Computed values

Compound	Space group	System	Method	Remark	Result
gas-phase dissociative electron attachment e⁻ + SbCl2(OtBu) → SbCl(OtBu)⁻ + Cl	-	-	CCSD(T)//ωB97X-D3(BJ)	not checked against measurements	thermochemical threshold energy at 0 K 1.94 eV
4H-carborundum	-	P_Si–Cl_C complex, 4H polytype, charge +2, Cs symmetry, local vibrational mode: the 3rd highest of 3, mostly of atoms other than the defect's P, in a phonon gap	r2SCAN meta-GGA	-	share of the mode's kinetic energy (on a C 1.81 Å from the defect's P, the higher in share of 2 such) 0.32; share of the mode's kinetic energy (on a C 1.81 Å from the defect's P, the lower in share of 2 such) 0.26; share of the mode's kinetic energy (on a Si 2.43 Å from the defect's P, the higher in share of 2 such) 0.11; share of the mode's kinetic energy (on a Si 2.43 Å from the defect's P, the lower in share of 2 such) 0.09
a-Al2SiO5	-	reaction Si-O + HCl → Si-Cl + H-O of one molecule with one Si-O bond, for one representative 1.61 Å Si–O bond, attacked Si coordinated by 4 O, leaving O by 2 Si, Si–O–Si angle 144°	r²SCAN+rVV10	a learned potential made the glass	theoretical gap of the cell at Γ (before the molecule comes) 4.63 eV; theoretical gap of the cell at Γ (with the molecule beside it, before it reacts) 4.30 eV; theoretical gap of the cell at Γ (at the transition state) 4.45 eV; theoretical gap of the cell at Γ (in the product) 4.52 eV
N on O's site near the interface of amorphous HfO2 on amorphous In3GaZn2O8	-	0.5 Å into the amorphous In3GaZn2O8 from interface 1	TASK	one site in one model; the glass itself may hold the carrier; includes a wider rearrangement of the stack; the same calculation in HSE06 missed its lab check	transition level above valence band of amorphous In3GaZn2O8 (+5/0) 0.70 eV; transition level above valence band of amorphous In3GaZn2O8 (0/-1) 0.91 eV
cubic indium monophosphide	F-43m, No. 216	point defect Mn_In, energetically preferred configuration in each charge state	HSE06 hybrid DFT	-	isotropic principal value of the elastic dipole (positive if it expands the crystal) (charge -1, Fermi level at the valence band top) -2.5 eV
clean Pt(111)	-	surface Pt atom (bonded to 9 Pt, and to Ti of the adsorbate; 0.2 Å above the adsorbate-free surface's top heavy atom) beside the adsorbed product of the step Ti(NMe2)4 → Ti(NMe2)3* + NMe2*, 0.94 nm⁻² coverage	r²SCAN ΔSCF on r²SCAN+rVV10 geometries	its lab check passed, but had no case like this; the program warned about the relaxation's electronic state; the product may have lower forms	core-level Pt 4f7/2 binding energy (from the Fermi level, calibrated to one measured line) 71.38 eV; core-level Pt 4f7/2 binding-energy shift (relative to the substrate's own line) 0.32 eV; initial-state part of the Pt 4f7/2 shift (relative to the substrate's own line) -0.08 eV; final-state (screening) part of the Pt 4f7/2 shift (relative to the substrate's own line) 0.40 eV
an As vacancy near the interface of pseudomorphic In0.5Al0.5As on In0.5Ga0.5As(001)	-	9.5 Å into the In0.5Ga0.5As from interface 2, at a site bonded to 2 Ga + 2 In, Fermi level at the VBM of In0.5Ga0.5As, against grey As	r2SCAN meta-GGA	one site in one model; not checked against measurements	formation energy (charge +3) 3.29 eV; formation energy (charge +1) 2.26 eV; formation energy (charge 0) 2.77 eV; formation energy (charge -2) 4.09 eV
amorphous ZrF4	-	reaction Zr(NH3)2* + 4 F* → Zr vacancy + ZrF4(NH3)2(g) at a top Zr atom (originally bonded to 6 F), cell area 1.39 nm²	ωB97M-V//r²SCAN+rVV10	not checked against measurements; one site of one small amorphous model	desorption energy of the etch product 3.90 eV
monoclinic hafnium(IV) oxide	-	Cu_i–Sc_Hf complex, charge +1, spin 1/2, about C1 symmetry, nucleus: Cu with 4 O at 1.90 to 1.93 Å, 1 Sc at 2.51 Å and 1 Hf at 2.59 Å, part of the defect and with the most spin	PBEsol on HSE06 geometries	transition-metal guests' couplings missed their lab check; much of the isotropic part may be the PAW potential's error; the orbital term is left out, and may be large	isotropic ⁶³Cu hyperfine coupling a -236 MHz
a-InZnO (In:Zn = 1:1)	-	O atom (bonded to 3 In and 1 Zn; 2.40 Å from the defect) at interstitial H (charge +1; as a hydroxyl; nearest metals In at 2.6 Å, In at 2.7 Å, In at 2.7 Å, In at 2.8 Å and In at 2.9 Å)	LAK on r²SCAN geometries	such values missed their lab check; a learned potential made the glass	quadrupole coupling C_Q of ¹⁷O -1.78 MHz
fluorine-on-oxygen substitutional defect in InGaZnO4 (amorphous, low density, 5.53 g/cm³)	-	where the host O had one 1.98 Å bond to Zn and three bonds to In of 2.15, 2.40 and 2.40 Å	HSE06 (relaxed in HSE06)	a learned potential made the glass; not checked against measurements; one site in one model	Fermi level, counted upwards from the conduction band minimum, at which the ion takes two electrons and parts into a neutral O vacancy and a distant ion (charge +1) 0.39 eV
reaction Ni(tmeda)Cl2* → Ni(tmeda)Cl* + Cl* on Ni/Si-terminated NiSi(111) precovered with 3.9 I per nm²	-	1.54 nm² cell, tmeda: tetramethylethylenediamine	RPBE//rev-vdW-DF2	may be bound too weakly, as this method favours another spin; it binds differently on the clean surface	energy of the transition state less that on the clean surface, both relative to the gas 1.15 eV